Computed values

Ir3CuZn4 in I4/mmm, (100) surface, 4.2 Å film by r2SCAN+SOC => calculated band gap 0.00 eV
Co3PtPd2, (100)-oriented slab, about 11 Å thick, orientation given in the ordered crystal's axes, with copper in place of the outermost palladium by HISS => magnetic moment 1.18 μB/atom
WHfS4 in C2/m by r2SCAN+rVV10 => mean distance from S to its 3 nearest neighbours 2.477 Å
K2CdGeO4 in I-4, (100) surface, 11.8 Å film by DFT-r2SCAN => ionization potential 5.82 eV